## W substituting for Ti at the (113) twin boundary in C54 TiSi2, substituting for Ti 1.2 Å from the boundary plane, one solute atom per 0.72 nm², with a the shortest axis and c the longest
r²SCAN results
remark: not checked against measurements
segregation energy from a substitutional site in bulk TiSi2 (negative if bound): 0.02 eV

## I_S defect in a free-standing 2H-MoS₂ monolayer
HSE06 results
remark: a charge is only barely stable; such values missed their lab check
transition level above valence band (0/-1): 2.21 eV
transition level below conduction band (0/-1): 0.02 eV
transition level relative to the vacuum level (0/-1): -4.17 eV

## zincblende Si₀.₅Ge₀.₅, vacant silicon site, an ordered alloy, charge +1, spin 1/2, about C3v symmetry, nucleus: Ge with 3 Si at 2.40 to 2.42 Å, 3.78 Å from the atom with the most spin, mean of 3 alike
HSE06 results
remark: sensitive to the k-mesh
net spin on the atom (in its Voronoi cell): 0.045 electrons
net s spin on the atom (in its PAW sphere): 0.006 electrons
net p spin on the atom (in its PAW sphere): 0.017 electrons
net d spin on the atom (in its PAW sphere): 0.001 electrons

## pseudomorphic Au/Nb(100)
rev-vdW-DF2 results
remark: the same calculation in r2SCAN+rVV10 missed its lab check on wetting
energy per atom to add monolayer 1 from the unstrained bulk metal (negative if it wets): -1.07 eV
energy per atom to add monolayer 2 from the unstrained bulk metal: -0.17 eV
energy per atom to add monolayer 3 from the unstrained bulk metal: 0.10 eV
change in surface energy from the first monolayer, against the bulk metal: -1.59 J/m²
binding energy per atom of the first monolayer against free atoms (positive if bound): 4.44 eV
energy per atom to bury the first monolayer under the substrate's top layer: 1.53 eV

## all-amorphous HfO₂-on-SiO₂ stack, Hf atom (bonded to 6 O at 1.97 to 2.73 Å; 2.1 Å from the defect's centre; 4.8 Å into the amorphous HfO2 from the interface) at an O vacancy (charge +1; spin moment 1 μB; 5.5 Å into the amorphous HfO2 from the interface) in a stack
HSE06 ΔSCF results
remark: atoms' shifts narrowly missed their lab check; one small model of the interface; the mean of any spin-split line; the frozen core made Hf's shifts 21% too large in test molecules
core-level Hf 4f binding-energy shift (relative to the mean line inside the amorphous HfO2 without the defect): -0.65 eV

## aqueous cleavage of the Si-H bond of Si(SiH3)(NH2)(OH)-H (a cluster model of silicon with nitrogen) by OH⁻, associative pathway, 3 additional explicit waters, etchant concentration 1 mol/L
LC-ωPBE-D3(BJ)/SMD//B3LYP-D4 results
remark: this method missed its lab check
Gibbs energy barrier at 25 °C (largest rise from the reactants or any minimum reached first): 46.7 kJ/mol
log10 of the Eyring rate per bond in s⁻¹ (25 °C, 1 mol/L of etchant): 4.6

## hydroxyl-covered (0001) face of alpha-Al₂O₃ with 15.3 bridged OH groups/nm², band of the Mo-O stretch of O bonded to Al and Mo (one mode per cell) at the reacting site after the step O-H* + MoF6 → O-MoF5* + HF, 1.4 nm² per periodic cell
rev-vdW-DF2 results
remark: not checked against measurements; the product may have lower forms
infrared intensity (per cell, field normal to the surface): 150 km/mol

## ZnF₂ adsorbed on the W(110) surface
detailed balance with unit sticking on r2SCAN+rVV10//rev-vdW-DF2 results
remark: the same calculation in rev-vdW-DF2 missed its lab check on binding energies; an adsorbate has partly split; some starts fell apart, so it may be short-lived
log10 of the desorption rate constant in s⁻¹ (200 °C): -15.8
log10 of the desorption rate constant in s⁻¹ (300 °C): -10.5
log10 of the desorption rate constant in s⁻¹ (400 °C): -6.8

## gas-phase reaction GeCl4(AsH3) → GeCl4 + AsH3
CCSD(T)//PBE0-D3(BJ) results
remark: not checked against measurements; a ligand is only loosely held
bond dissociation enthalpy at 298 K: 3.3 kJ/mol

## the gas-phase dissociative electron attachment e⁻ + RhCp(CO)(NCMe) → RhCp(CO)⁻ + MeCN, NCMe: acetonitrile
ωB97M-V//ωB97X-D3(BJ) results
remark: not checked against measurements
thermochemical threshold energy at 0 K: -0.19 eV

## gaseous ZrCl3(O2CH), name: trichloro(formato)zirconium
PBE0-D3(BJ)//ωB97X-D3(BJ) results
remark: not checked against measurements
vertical ionization energy: 11.15 eV
adiabatic ionization energy: 10.39 eV
vertical electron affinity: 1.08 eV
adiabatic electron affinity: 1.43 eV
anion vertical detachment energy: 1.96 eV

## gas-phase dissociative ionization e⁻ + TeH(vinyl) → TeH⁺ + C2H3 + 2 e⁻
PBE0-D3(BJ)//ωB97X-D3(BJ) results
remark: not checked against measurements
thermochemical threshold energy at 0 K: 11.63 eV